Computed values

Within r²SCAN+rVV10, the in-layer S interstitial defect in free-standing ML 2H-MoS2 is found to have a stable charge state at midgap Fermi level of 0.00 e. interstitial Hf inside the layer in free-standing monolayer 1T-HfS2 was studied in r²SCAN+rVV10 (remark: a further charge may be stable), where its stable charge state at midgap Fermi level equals 2 e. P_S defect in a free-standing 2H-WS2 monolayer was studied in r²SCAN+rVV10, where its stable charge state at midgap Fermi level equals -1 e. SH on Te's site in free-standing monolayer 2H-MoTe2 was studied in dielectric-dependent range-separated hybrid r²SCAN, where its stable charge state at midgap Fermi level equals 1 e, its q_max (stable charge states) equals 1 e and its minimum stable defect charge q_min equals -1 e. substitutional O at the Se site in a freestanding 2H-WSe2 monolayer under a compressive biaxial strain of 2% was studied in dielectric-dependent range-separated hybrid r²SCAN, where its stable charge state at midgap Fermi level equals 0.00 e and its q of the only stable charge state equals 0.00 e. a missing Mo atom next to an adsorbed H atom in unsupported monolayer 2H-MoSe2 was studied in hybrid DFT (HSE06), where its stable charge state at midgap Fermi level equals 0.00 e, its q_max (stable charge states) equals 1 e and its minimum stable defect charge q_min equals -1 e. Pt on Se's site in free-standing monolayer 1T-PtSe2 was studied in rev-vdW-DF2, where its stable charge state at midgap Fermi level equals 0.00 e. indium on the boron site in freestanding monolayer h-BN was studied in rev-vdW-DF2, where its stable charge state at midgap Fermi level equals 0.00 e. B on S's site in free-standing monolayer 1T-SnS2 was studied in hybrid DFT (HSE06) (remark: a further charge may be stable), where its stable charge state at midgap Fermi level equals 1 e, its q_max (stable charge states) equals 2 e and its minimum stable defect charge q_min equals -1 e. Within r²SCAN+rVV10, Nb on W's site in free-standing monolayer 2H-WTe2 is found to have a stable charge state at midgap Fermi level of -1 e. Within dielectric-dependent range-separated hybrid r²SCAN, Sb replacing one P atom in isolated phosphorene is found to have a stable charge state at midgap Fermi level of 0.00 e and a q of the only stable charge state of 0.00 e. Within rev-vdW-DF2, an adatom of Sb on free-standing monolayer antimonene (buckled honeycomb) is found to have a stable charge state at midgap Fermi level of 0.00 e. Ga-site Sb in free-standing GaTe single layer was studied in rev-vdW-DF2, where its stable charge state at midgap Fermi level equals 0.00 e. (O2)_S in free-standing monolayer GaS was studied in dielectric-dependent range-separated hybrid r²SCAN, where its stable charge state at midgap Fermi level equals 0.00 e, its q_max (stable charge states) equals 0.00 e and its minimum stable defect charge q_min equals -1 e. Within dielectric-dependent range-separated hybrid r²SCAN, an adatom of Se on the Se face on free-standing monolayer WSSe (Janus 2H) is found to have a stable charge state at midgap Fermi level of 0.00 e, a q_max (stable charge states) of 0.00 e and a minimum stable defect charge q_min of -1 e.